## Pb₂ZrTiO₆ (space group Imm2, No. 44), neutral Zr antisite on the Ti site, supercell size: 40 atoms, reference: pure elements
MACE-MPA-0 (machine-learned potential) results
formation energy: -0.52 eV